Calculated properties

Rb3ScBr6 (space group Fm-3m) was studied in r²SCAN+rVV10, where its calculated band gap equals 3.76 eV.

Within HSE06, monoclinic Hg2TeI2 (space group Cc, monoclinic) is found to have a calculated band gap of 2.24 eV.

hexagonal Ta3CP (space group P63mc, hexagonal) was studied in r2SCAN, where its net magnetic moment equals 0.00 μB/atom.

Within HSE06, KYBe2F8 (space group I-4m2) is found to have a volume of 12.9 Å³/atom.

Within r²SCAN+U, tetragonal CsRb2MnO4 (space group I-42m, tetragonal) is found to have a largest atomic moment of 1.57 μB, a magnetisation of 0.00 T and a lead of parallel spins over the best other order of 0.0 meV per magnetic atom.

half-Heusler LiAlGe was studied in r2SCAN, where its shear modulus equals 59 GPa and its Young's modulus equals 134 GPa.

Within r2SCAN, trigonal HfTeSe (space group P3m1, trigonal) is found to have a volume of 29.6 Å³/atom.

tetragonal LiAgTa2O6 (space group I4/mmm, tetragonal) was studied in r2SCAN, where its formation energy equals -2.56 eV/atom.